Simulation summary

WMoS3Se [Imm2], Bi-for-Mo substitution (site 1 of 2), sublattice concentration 1/4; r²SCAN+D3(BJ); lattice parameter a 3.310 Å; b-axis length 24.83 Å; lattice parameter c 5.721 Å; doped-site bond distance d_avg, averaged over the 6 nearest neighbours 2.616 Å; relative change in volume per atom 5.306 %
InAl2P2Sb (11-20) surface [P3m1], d_slab = 8.1 Å; HSE12 (remark: doubtful: this k-mesh is coarse for a metal); IP 5.39 eV
BaSrNb4O12 [P2/m]; PBEsol; volume per atom 13.5 A^3/atom
BaSrCoWO6 [F-43m], neutral Sr-on-Ba antisite, simulation box of 40 atoms; HSE06 (remark: not the ground state); total magnetic moment per cell 12 μB; highest spin moment of any atom 2.734 μB
CrB-type manganese monoboride, C-for-B substitution, C doping level: 25%; PBEsol+DMFT; maximum dynamically screened moment of a d shell in the paramagnetic state 1.173 μB; maximum equal-time d-shell moment 2.192 μB
perovskite yttrium orthochromite (001) surface, d_slab = 5.2 Å; r2SCAN (remark: not the ground state); avg. NN distance rNN 1.982 Å; vertical distance between the film's topmost and bottommost nuclei 4.301 Å; shortest interatomic distance 1.910 Å
CaGeO3 (calcium metagermanate) [R-3], neutral missing Ge atom, 40-atom supercell, elemental reference states; PBEsol (remark: doubtful); ΔEf 11.17 eV
ZrPd6In [P4/mmm]; PBEsol; DOS within ~0.4 eV of EF 0.448 states/eV per atom
CeY3Rh4P4 [C2]; HISS; DOS within ~0.4 eV of EF 0.393 states/eV per atom
NiAgCu4 (11-20) surface [P-3m1], d_slab = 7.8 Å; vdW-DF-C09; WF 4.34 eV
Ni4AgAl5 (110) surface [P4/mmm], d_slab = 8.1 Å; HSE06 (remark: doubtful: it includes the strain energy of another functional's geometry); surface energy γ 1.56 J m-2
LaMnF5 [C2/c], neutral missing F atom (next to 1 Mn), simulation box of 28 atoms; r2SCAN (remark: not the ground state); calculated E_LUMO − E_HOMO 1.296 eV
Sc3Pd7 (100) surface [C2/m], d_slab = 7.0 Å; PBEsol; surface energy γ 1.62 J m-2
Ca2GaSi (010) surface [Amm2], d_slab = 8.8 Å; vdW-DF3-opt1; DOS within ~0.2 eV of EF 0.484 states/eV per atom
Ba8Bi5Se [I-4], neutral missing Ba atom (9-fold site), 28-atom supercell, elemental reference states; r2SCAN; ΔEf 3.55 eV
PbBiSbO6 [P312]; r2SCAN; bulk modulus B 97 GPa
ZrTiN2 (010) surface [C2/m], d_slab = 6.2 Å; r2SCAN; surface energy γ 2.82 J m-2
Sc8C3O [R-3m], In substituting for Sc (next to 3 C), 1 in 16; HSE06; DOS within ~0.4 eV of EF 0.473 states/eV per atom
Hf2NiCu3Al2 (11-20) surface [P3m1], d_slab = 8.3 Å; r2SCAN; avg. NN distance rNN 2.500 Å; vertical distance between the film's topmost and bottommost nuclei 6.363 Å; shortest interatomic distance 2.357 Å
Ba3CaFe2O9 [P-3m1], neutral Ca-on-Fe antisite, 30-atom cell; r²SCAN-L (remark: doubtful: the moment doesn't fit the electron count, so bands are partly filled on this k-mesh); total magnetic moment per cell 2.243 μB; highest spin moment of any atom 2.220 μB
Ti3Mo2Si3 [Amm2], neutral Si vacancy (site 3 of 4), 32-atom cell; PBEsol; DOS within ~0.4 eV of EF 0.790 states/eV per atom
La5NS4 (11-20) surface [R-3m], d_slab = 6.0 Å; HISS; calculated band-gap energy 0.00 eV
ScAg8Zn2 (110) surface [C2/m], d_slab = 11.9 Å; PET-OMAD-S (machine-learned potential); surface energy γ 1.38 J m-2
In5GaSe3S3 [Cm]; rVV10; lowest ω_opt(Γ) (< 0 if imaginary) 40.65 cm-1